We ran DFT-r2SCAN on substitutional Be on the In site at the P core of the Lomer edge dislocation in InP [F-43m, no. 216] (Burgers vector 1/2⟨110⟩, line along ⟨110⟩, glide plane (001), core structure: 5/7 ring, one defect per 16.7 Å of line) (remark: the crystal between the cell's cores is strongly sheared) and found that its Be nearest-neighbour distance at the dislocation core (q = -1) is 2.16 angstrom, its Löwdin atomic charge of Be at the dislocation core (defect charge state -1) is 1.40 e, its distance from the dislocation core center to the most stable site, q = -1 is 4.7 angstrom and its excess Voronoi volume of its most stable site in the clean dislocation core, for charge state -1 is -8.1 %.